Within ωB97M-V//PBE0-D3(BJ), the gas-phase reaction Pb(OEt)2 → Pb(OEt) + OEt (remark: not checked against measurements) is found to have a BDE at 298 K of 266.0 kJ/mol, a ΔG_rxn at 298 K and 1 bar of 210 kJ/mol, a ΔG_rxn at 500 K and 1 bar of 170 kJ/mol and a ΔG_rxn at 700 K and 1 bar of 130 kJ/mol.

Ti-substituted Pbca Hf0.5Zr0.5O2 (antipolar orthorhombic), Ti/(all cations) = 6.25% (ε_xx = ε_yy = +2% referred to the polar phase's (001) plane, this phase's own lowest-energy orientation, one SQS realization, Hf15Zr15Ti2O64) was studied in r2SCAN+rVV10 (remark: not checked against measurements), where its pseudocubic lattice parameter, shortest axis equals 4.913 Å, its length of the middle pseudocubic axis equals 5.119 Å and its max(a_pc, b_pc, c_pc) equals 5.348 Å.

Within r²SCAN, an O atom (bonded to 3 In; 3.04 Å from the defect) at an O vacancy holding two H (charge +2; as one H on metal and a hydroxyl; the missing O was bonded to 3 In and 1 Zn; nearest metals In at 1.9 Å, In at 2.3 Å, Zn at 2.6 Å, In at 2.8 Å and In at 3.4 Å) in a-In–Ga–Zn–O with cation ratio In:Ga:Zn = 10:1:1 (remark: not checked against measurements; a learned potential made the glass; without the cell's charged background, about 0.2 eV higher per unit of positive charge; with the core hole its sign may differ) is found to have an initial-state chemical shift of the O 1s binding energy from its mean in the defect-free film of 0.22 eV and an initial-state contribution to the O 1s binding energy shift, referenced to the same atom with no defect present of 0.22 eV.

Within r2SCAN+rVV10, Co(CO)3(NO) adsorbed on hydroxylated α-Al2O3(0001), with 15.3 bridging OH per nm² (coverage 0.73 per nm², intact) is found to have a d_min(H···O) for O-H···O hydrogen bonds donated by the surface of 2.22 Å and a maximum adsorption-induced Co–C bond length change of 0.011 Å.